Computed values

compound	symmetry	system	functional	remark	result
aluminum tantalate	C2/m	under biaxial strain of -3.6% in the (001) plane	GGA-PBE	-	m<sub>e</sub>* 1.12 mₑ
ZrTiS4	R-3m	-	GGA-PBEsol	-	mean density of states in a window of roughly ±0.2 eV centred on E<sub>F</sub> 0.409 states/eV per atom
ordered W<sub>0.5</sub>Mo<sub>0.5</sub>O<sub>3</sub>	-	two-dimensional crystal, ε<sub>biax</sub> = +3% in plane	GGA-PBE	doubtful	ionization potential (IP) 8.94 eV
Na<sub>2</sub>Bi<sub>2</sub>SO<sub>3</sub>	Imm2	-	PBE+D3(BJ)	-	atomic volume 19.7 Å^3/atom
CsRbPb2I6	P4/mmm	-	HSE	-	calculated minimum direct band gap 1.867 eV
Cd<sub>6</sub>S<sub>5</sub>Se	P3m1	-	PET-MAD-S 1.6+D3(BJ) (machine-learned potential)	-	wavenumber of the lowest-lying optical phonon at the Brillouin zone centre (negative if imaginary) 21.87 cm^-1
scandium aluminate	R32	-2.4% strain applied along the [0001] axis	optB88-vdW	-	directional harmonic mean hole mass ⟨1/m<sub>h</sub>*⟩⁻¹ 1.162 mₑ
ordered Zr<sub>0.5</sub>Ti<sub>0.5</sub>C	P4/mmm	-	GGA-PBE	-	ΔE<sub>f</sub> -0.81 eV atom⁻¹
NaTl-type LiCd	Fd-3m	-	GGA-PBE	-	atomic volume 18.9 Å^3/atom
silver antimonate	Pm-3m	-	GGA-PBE	doubtful	mean density of states in a window of roughly ±0.2 eV centred on E<sub>F</sub> 0.148 states/eV per atom
In<sub>2</sub>B<sub>4</sub>N<sub>3</sub>P<sub>3</sub>	Cm	constrained to the Ga<sub>2</sub>B<sub>4</sub>N<sub>3</sub>P<sub>3</sub> lattice	GGA-PBEsol	-	calculated energy gap 0.00 eV
CaCoOS	Cmcm	-	MACE-MPA-0 (machine-learned potential)	-	atomic volume 16.3 Å^3/atom
Si<sub>3</sub>GeN<sub>4</sub>SeO	P1	under biaxial strain of +1.5% in the (100) plane	PBE+D3(BJ)	doubtful	directional harmonic mean hole mass ⟨1/m<sub>h</sub>*⟩⁻¹ 3.127 mₑ
B1 holmium arsenide	-	+3% biaxial strain in (110), no Poisson relaxation	revTPSS	not the ground state; doubtful	mean density of states in a window of roughly ±0.2 eV centred on E<sub>F</sub> 0.522 states/eV per atom; spin polarization ratio near the Fermi energy -65.30 %
InGaO3	R3c	+1.5% uniaxial strain along [0001]	GGA-PBEsol	-	E<sub>strain</sub> 1.481 meV/atom; σ (uniaxial, tension positive) 2.869 GPa
NaAg<sub>3</sub>Li<sub>4</sub>S<sub>4</sub>	P-43m	-	MS2	-	directional harmonic mean hole mass ⟨1/m<sub>h</sub>*⟩⁻¹ 0.531 mₑ